First-principles data

hexagonal boron nitride, O_{N}–N_{B} center, at the measured lattice, charge 0, spin 1/2, about Cs symmetry, nucleus: B with 3 N at 1.43 to 1.44 Å, 2.43 Å from the atom with the most spin, mean of 2 alike by r2SCAN on HSE06 geometries (remark: in a test radical the isotropic part was over 25% off the all-electron value) → isotropic hyperfine parameter a for ¹¹B 14.4 MHz, A_dip(¹¹B) (A∥ = A_iso + 2A_dip) 2.92 MHz